First-principles data

compound & symmetry & experiment & method & remark & result \\
\hline
NaGaCr2O4 & P-3m1 & - & r2SCAN+U & - & largest atomic moment 2.41 μB; magnetisation 0.00 T; size of the spin polarisation at Fermi level 0.00 %; lead of parallel spins over the best other order -26 meV per magnetic atom \\
MnInGaAlO6 & P31m & - & r2SCAN & the magnetic order is undecided & largest atomic moment 2.99 μB; magnetisation 0.15 T; lead of parallel spins over the best other order -163 meV per magnetic atom \\
cesium hexafluororhenate(IV) (Cs$_{2}$ReF$_{6}$) & P-3m1 & - & r2SCAN & - & largest atomic moment 1.48 μB; magnetisation 0.00 T; lead of parallel spins over the best other order -1 meV per magnetic atom \\
Y2Mn3Ni & R-3m & - & r2SCAN & - & largest atomic moment 3.69 μB; magnetisation 0.00 T; size of the spin polarisation at Fermi level 0.00 %; lead of parallel spins over the best other order -95 meV per magnetic atom \\
Y$_{5}$ThCo$_{3}$C$_{6}$ & Imm2 & - & r2SCAN & - & largest atomic moment 1.80 μB; magnetisation 0.00 T; size of the spin polarisation at Fermi level 0.00 %; lead of parallel spins over the best other order -30 meV per magnetic atom \\
CrRuO4 & I41md & - & r2SCAN+U & - & largest atomic moment 2.22 μB; magnetisation 0.00 T; size of the spin polarisation at Fermi level 100 % \\
molybdenum trifluoride (MoF$_{3}$) & Cmcm & MoF3 (rhombohedral VF3 type, R-3c): ordered moment 3 μB (for Mo, approximate, neutron diffraction) & r2SCAN+U & - & largest atomic moment 1.75 μB; magnetisation 0.00 T; lead of parallel spins over the best other order -18 meV per magnetic atom \\
Fe5OsAl2 & P-4m2 & - & r2SCAN & - & largest atomic moment 2.75 μB; magnetisation 1.49 T; size of the spin polarisation at Fermi level 35 %; lead of parallel spins over the best other order 41 meV per magnetic atom \\
Nd$_{2}$TiVO$_{6}$ & P2$_{1}$/c & - & r2SCAN & 4f moments left out & largest atomic moment 1.93 μB; magnetisation 0.00 T; lead of parallel spins over the best other order -26 meV per magnetic atom \\
MoMn$_{3}$Al$_{2}$C$_{2}$ & P3m1 & - & r2SCAN & the magnetic order is undecided & largest atomic moment 2.37 μB; magnetisation 0.00 T; size of the spin polarisation at Fermi level 0.00 %; lead of parallel spins over the best other order -18 meV per magnetic atom \\
Hf$_{2}$Mn$_{3}$Al & R-3m & - & r2SCAN & - & largest atomic moment 3.24 μB; magnetisation 0.00 T; size of the spin polarisation at Fermi level 0.00 %; lead of parallel spins over the best other order -84 meV per magnetic atom \\
LaHf$_{4}$Mo$_{2}$ & P4/nmm & - & r2SCAN & the magnetic order is undecided & largest atomic moment 0.17 μB; magnetisation 0.01 T; size of the spin polarisation at Fermi level 0.00 % \\
Zr$_{4}$W$_{3}$Os$_{9}$ & Pm-3m & - & r2SCAN & - & largest atomic moment 0.77 μB; magnetisation 0.00 T; size of the spin polarisation at Fermi level 0.00 %; lead of parallel spins over the best other order -14 meV per magnetic atom \\
TiV$_{2}$O$_{5}$ & Cc & - & r2SCAN+U & - & largest atomic moment 1.51 μB; magnetisation 0.00 T; lead of parallel spins over the best other order -21 meV per magnetic atom \\
GdBi$_{3}$O$_{6}$ & Ia-3 & - & r2SCAN+rVV10 & the magnetic order is undecided & largest atomic moment 6.87 μB; magnetisation 0.49 T; lead of parallel spins over the best other order 0.0 meV per magnetic atom \\
ScVN$_{2}$ & Fd-3m & - & PBEsol & the magnetic order is undecided & largest atomic moment 0.25 μB; magnetisation 0.00 T; size of the spin polarisation at Fermi level 0.00 %; lead of parallel spins over the best other order 0.0 meV per magnetic atom \\